Hf3Zr4N7 in R3 by DFT (r2SCAN) -> lattice parameter a 8.529 Å, cell parameter along the c axis 7.910 Å
Mg2TeS in Cm by DFT (r2SCAN) -> Debye temperature from elastic constants 250.6 K
In2Al3As5 in Cm by PET-MAD-S 1.6 (machine-learned potential) -> cell volume per atom 25.0 A^3/atom
NbMn2S6, As on the S site (As(S)) (next to 1 Mn and 2 Nb) in a sheet, 1 in every 18 substituted by r²SCAN+rVV10 -> density of states within about 0.4 eV of the Fermi energy 0.349 states/eV per atom, spin polarization ratio near the Fermi energy -31.00 %, highest spin magnetic moment among all atomic sites 2.963 Bohr magnetons
NiV2F12 in P-1 by LDA+U (remark: doubtful) -> electron band mass 6.87 m0
RbLiTe in P4/nmm, Cs on the Rb site (Cs(Rb)), 1 in every 16 substituted by MS1 -> calculated largest eigenvalue gap in the neighborhood of the Fermi level 3.040 eV, calculated energy separation between the highest filled and lowest empty states 3.040 eV
HfTa3Si2 in Fmm2, (110) slab, film thickness 4.4 Å by hybrid DFT (HSE06) -> density of states within about 0.2 eV of the Fermi energy 0.581 states/eV per atom
Zn2NI in Pnma, (100) slab, film thickness 9.5 Å by DFT (PBEsol) -> E_surf 0.64 J m⁻²
MoO2 in R3m, P on the O site (P(O)) (site 1 of 2), 1 in every 24 substituted by DFT (LDA) (remark: doubtful: it includes the strain energy of another functional's geometry) -> substitution energy 4.27 eV
SiGe in Cm by AM05 -> calculated largest eigenvalue gap in the neighborhood of the Fermi level 0.513 eV, calculated energy separation between the highest filled and lowest empty states 0.513 eV [lab value: Si0.5Ge0.5 (alloy, amorphous): optical gap 1.43 eV (film, hydrogenated a-Si,Ge:H, about 50 at.% Ge, magnetron sputtered, Tauc plot)]
α-ZrNCl, atomically thin sheet, 1-layer by r²SCAN+rVV10 -> electron band mass 0.37 m0
EuHg in Pm-3m by PBEsol+SOC -> density of states within about 0.2 eV of the Fermi energy 2.070 states/eV per atom, highest spin magnetic moment among all atomic sites 6.518 Bohr magnetons, maximum absolute local orbital moment 0.347 Bohr magnetons
Hf2ZrSnS8 in Pm, atomically thin sheet, 2-layer by r²SCAN+D3(BJ) -> harmonic average of the effective mass of holes over crystal directions 0.378 m0
tetragonal perovskite BaTiO3, Hf on the Ti site (Hf(Ti)), 12.5% Hf-doped by hybrid DFT (HSE06) -> calculated largest eigenvalue gap in the neighborhood of the Fermi level 3.481 eV, calculated energy separation between the highest filled and lowest empty states 3.481 eV [lab value: BaTiO3 (P4mm): band gap 3.2 eV (undoped)]
Gd2Co2BC3 in P1 by DFT (PBEsol) -> magnetization M 1.71 Bohr magnetons per atom
CaZnAsH in R-3m, neutral native Ca interstitial (Ca(i)), 56-atom supercell, elemental reference states by DFT (r2SCAN) -> formation enthalpy 2.50 eV